First-principles data

formula	symmetry	case	theory	remark	result
Mg2Si2As3P	C2	Nb on Si's site	DD-RSH-CAM	-	(+1/0) thermodynamic transition level above the valence band edge 0.72 eV; donor ionization energy (+1/0) 1.25 eV; acceptor ionization energy (0/-1) 1.62 eV; (0/-1) thermodynamic transition level below the conduction band edge 0.34 eV
HgCd2Se2S	Cmc21	F on S's site	r²SCAN+rVV10 with HSE06 band edges	further charges may be stable	(+1/-1) thermodynamic transition level above the valence band edge 1.16 eV; (+1/-1) thermodynamic transition level below the conduction band edge 0.04 eV
CdBeS$_2$	No. 122	substitutional aluminum impurity at the beryllium site	HSE06	-	(+1/0) thermodynamic transition level above the valence band edge 3.47 eV; donor ionization energy (+1/0) 0.05 eV
chalcopyrite AgAlSe2	I-42d	Al on Se's site	DD-RSH-CAM	-	acceptor ionization energy (0/-1) 2.08 eV; (0/-1) thermodynamic transition level below the conduction band edge 0.84 eV
RbDyS$_2$	No. 166	substitutional phosphorus impurity at the sulfur site	r²SCAN+rVV10 with HSE06 band edges	4f levels left out	acceptor ionization energy (0/-1) 1.30 eV; (0/-1) thermodynamic transition level below the conduction band edge 1.89 eV
MgB9N	R-3m	S on N's site	r²SCAN with HSE06 band edges	-	(+1/0) thermodynamic transition level above the valence band edge 2.34 eV; donor ionization energy (+1/0) 0.03 eV
ordered Hg$_{0.125}$Cd$_{0.875}$Te	No. 216	hydrogen at an interstitial site	HSE06	further charges may be stable	(+1/-1) thermodynamic transition level above the valence band edge 1.25 eV; (+1/-1) thermodynamic transition level below the conduction band edge 0.03 eV
Sr2Bi2O2S3	C2/m	Bi vacancy	HSE06	further charges may be stable	(+3/+1) thermodynamic transition level above the valence band edge 0.55 eV; (+3/+1) thermodynamic transition level below the conduction band edge 1.53 eV; (+1/-1) thermodynamic transition level above the valence band edge 0.95 eV; (+1/-1) thermodynamic transition level below the conduction band edge 1.13 eV; (-1/-3) thermodynamic transition level above the valence band edge 0.97 eV; (-1/-3) thermodynamic transition level below the conduction band edge 1.11 eV
stannite Ag$_2$CdGeSe$_4$	-	substitutional nitrogen impurity at the selenium site	r²SCAN+rVV10 with HSE06 band edges	-	acceptor ionization energy (0/-1) 0.45 eV; (0/-1) thermodynamic transition level below the conduction band edge 0.42 eV
Ca$_3$ZrSi$_2$O$_9$	No. 14	substitutional lanthanum impurity at the calcium site, site multiplicity 4, Wyckoff letter e, coordinates 0.12 0.17 0.09	r²SCAN with HSE06 band edges	-	(+1/0) thermodynamic transition level above the valence band edge 5.44 eV; donor ionization energy (+1/0) 0.89 eV; acceptor ionization energy (0/-1) 5.70 eV; (0/-1) thermodynamic transition level below the conduction band edge 0.63 eV; (-1/-2) thermodynamic transition level above the valence band edge 6.13 eV; (-1/-2) thermodynamic transition level below the conduction band edge 0.20 eV
Sr$_3$W$_2$O$_9$	No. 15	vacant tungsten site	HSE06	-	acceptor ionization energy (0/-1) 1.60 eV; (0/-1) thermodynamic transition level below the conduction band edge 2.70 eV; (-1/-2) thermodynamic transition level above the valence band edge 2.58 eV; (-1/-2) thermodynamic transition level below the conduction band edge 1.71 eV; (-2/-6) thermodynamic transition level above the valence band edge 3.16 eV; (-2/-6) thermodynamic transition level below the conduction band edge 1.14 eV
Sr$_2$TaN$_3$	No. 15	interstitial tantalum	r²SCAN with HSE06 band edges	-	(+5/+3) thermodynamic transition level above the valence band edge 1.20 eV; (+5/+3) thermodynamic transition level below the conduction band edge 2.31 eV; (+3/+2) thermodynamic transition level above the valence band edge 1.91 eV; (+3/+2) thermodynamic transition level below the conduction band edge 1.60 eV; (+2/+1) thermodynamic transition level above the valence band edge 1.95 eV; (+2/+1) thermodynamic transition level below the conduction band edge 1.56 eV